DFT results

Fr3At2IBr3Cl3 [Cm] by r2SCAN → average distance from I to its 2 nearest neighbors 2.643 Å, average distance from At to its 2 nearest neighbors 2.709 Å
NbCu2 [P6/mmm] by PBEsol → D(E) averaged from about 0.4 eV below to about 0.4 eV above EF 0.375 states/eV per atom
schiavinatoite (BNbO4) by DSH → calculated minimum direct band gap 4.975 eV
Na2TlPO4 [Imm2] by r2SCAN → conduction-band effective mass 0.71 m_e
Cd3HgZn2Se6 [Cm] by PBEsol (remark: doubtful: the gap is so narrow that the bands may be inverted) → conduction-band effective mass 0.03 m_e
La2Y2TeSe3At4 [Cm] by r2SCAN+D3(BJ) → calculated E_gap 2.15 eV
ordered Sc2S2Te0.5Se0.5 [C2/m] by MGGAC → conduction-band effective mass 0.78 m_e
BaNiLiGa [R3m] by PBEsol → ΔEf -0.23 eV atom⁻¹